{"formula": "clean Ir(111)", "case": "surface Ir atom (bonded to 9 Ir, and to Cl and Al of the adsorbate; 0.1 Å above the adsorbate-free surface's top heavy atom) beside the adsorbed product of the step AlCl3 → AlCl2* + Cl*, θ = 0.98 nm⁻²", "xc": "r2SCAN ΔSCF on r2SCAN+rVV10 geometries", "remark": "its lab check passed, but had no case like this; the product may have lower forms", "Fermi-referenced Ir 4f7/2 XPS binding energy calibrated to a single measured peak [eV]": 60.51, "Ir 4f7/2 core-level shift with respect to the substrate line [eV]": -0.29, "Ir 4f7/2 BE shift from the substrate line (initial-state part only) [eV]": -0.32, "final-state contribution to the Ir 4f7/2 core-level shift relative to the substrate peak [eV]": 0.03}